Simulation summary

Crystal, Symmetry, Theory, Remark, Excess enthalpy over a mechanical mixture of I4/mmm YCu4Al2 and I4/mmm YCu4Ga2 [meV/atom]
GaAlCu4Y, I-4m2, DFT-LDA, doubtful: it includes the strain energy of another functional's geometry, -4.356